When Sn4P4I3Br [Cm, No. 8] is calculated with GGA-PBEsol, the formation energy is -0.11 eV per atom.